| Crystal | Symmetry | Functional | Remark | E_mix (ref. RbF₂ and KF₂, both I4/mmm) [meV atom⁻¹] |
|---|---|---|---|---|
| KRbF₄ | Cmmm, #65 | RPA@r2SCAN | doubtful: the cell and its end members may not have kept one structure | -1.416 |
| K₃RbF₈ | Immm, #71 | r2SCAN | doubtful: the cell and its end members may not have kept one structure | 4.029 |